First-principles data

## In2AlP3 (I-4m2), (001) surface, ending in half a plane of In over P and Al, from the bulk band edges
r²SCAN results
conduction band minimum below the vacuum level: 3.2 eV

## marcasite-type RuAs2 (101) surface, terminated by As over Ru, from the bulk band edges
r²SCAN results
conduction band minimum below the vacuum level: 4.4 eV